Simulation summary

LaNbB4 (lanthanum niobium boride) in P6/mmm / PET-OMat-S (machine-learned potential) / ΔEf -0.56 eV atom⁻¹
Pd6NiAu intermetallic in P4/mmm, AFM, alternating (100) planes / PBEsol / DOS within ~0.4 eV of EF 1.586 states/eV per atom / largest single-site spin moment (m_max) 0.763 μ_B / relative energy E_rel (FM-initialized state taken as zero) 66.29 meV per Ni atom
cobalt phosphoselenide in P21/c / HSEsol / calculated smallest direct gap 1.477 eV
In5BiSe9 (indium bismuth selenide) in Cm / LDA (remark: doubtful: it includes the strain energy of another functional's geometry) / ΔEf -0.50 eV atom⁻¹
h-boron nitride / r²SCAN+rVV10 / conduction-band effective mass 0.54 m₀
Mg4La2AuAg intermetallic in Amm2, biaxial ε∥ = +3.6%, (010) plane / r2SCAN / cell parameter a 8.443 Å / b lattice parameter 13.24 Å / c 10.95 Å / mass density 5.530 g/cc / average nearest-neighbor distance 2.943 Å / minimum first-shell distance around Ag 2.870 Å
CCl3F3Si in C2/m, P = 2 GPa / rVV10 / hole effective mass (harmonic mean over directions) 2.072 m₀
CaCuZn2Se4 (calcium copper zinc selenide) in I-42m / vdW-DF-C09 / calculated Eg 0.00 eV
Cs2AlH5 (cesium aluminum hydride) in P4/mmm / AFQMC / E_coh 2.430 eV atom⁻¹
Sr4Bi2S (strontium bismuth sulfide) in I4/mmm / PBEsol / mass density 5.173 g/cc / average nearest-neighbor distance 2.981 Å / cell parameter a 5.445 Å / c 17.33 Å / mean bond length between the S site and its 5 nearest neighbours 2.786 Å
IrNiCu3Al5 intermetallic in Cm / LAK / DOS within ~0.2 eV of EF 0.298 states/eV per atom
MoRu12 intermetallic in Im-3 / r2SCAN / volume 14.2 A^3/atom
Pt5Ni2Si2Ge2 in P3m1 / PBEsol / volume 15.0 A^3/atom
Li2SiSe2S in Cmc21 / PBEsol / volume 21.4 A^3/atom
Ni2VSi in Pmc21 / LDA (remark: doubtful: it includes the strain energy of another functional's geometry) / ΔEf -0.31 eV atom⁻¹
manganese hexafluorotitanate in Fm-3m, biaxial ε∥ = -0.5%, (111) plane / PBEsol / volume 15.4 A^3/atom
C16H4Cl4N4 in P-1, P = 1 GPa / r²SCAN+D3(BJ) / calculated smallest direct gap 1.726 eV
L12 TiCo3 in Pm-3m, biaxial ε∥ = +1.5%, (110) plane / PBEsol+DMFT / largest screened d-shell local moment in the paramagnetic phase 0.373 μ_B / largest unscreened (instantaneous) d-shell local moment 1.615 μ_B / quasiparticle mass enhancement factor m*/mb 1.670
TaNb2C in Cmmm / r2SCAN / volume 15.2 A^3/atom
DyAuPd4 in F-43m / HSE06 / DOS within ~0.2 eV of EF 1.700 states/eV per atom / spin polarization ratio near the Fermi energy -69.29 % / largest single-site spin moment (m_max) 4.635 μ_B
IrNiSi4 (iridium nickel silicide) in R-3m, [0001] axis strained uniaxially by -0.8% / LDA / volume 13.9 A^3/atom
C16H11IO in P1, at 2 GPa / rVV10 / volume 9.6 A^3/atom
ordered Cd0.75Hg0.25Se in Pm, biaxial ε∥ = -1.2%, (100) plane / PET-MAD-S 1.6 (machine-learned potential) / E_strain 2.102 meV atom⁻¹ / avg. in-plane stress (+ = tension) -0.962 GPa
PdCd intermetallic in Pm-3m / HSE06 / calculated Eg 0.00 eV